Simulation summary

compound & functional & calculated upper sheet's gap [eV] \\
\hline
BiOCl on Bi2Te2Se & HSE06 with r2SCAN's spin-orbit shift & 3.51 \\
phosphorene on Bi2Te2S & HSE06 with r2SCAN's spin-orbit shift & 1.55 \\
MoSi$_{2}$N$_{4}$/bismuth tellurochloride vdW heterojunction & HSE06 with r2SCAN's spin-orbit shift & 2.40 \\
bismuth telluroiodide/GeBi$_{2}$Te$_{4}$ vdW heterojunction & HSE06 with r2SCAN's spin-orbit shift & 1.17 \\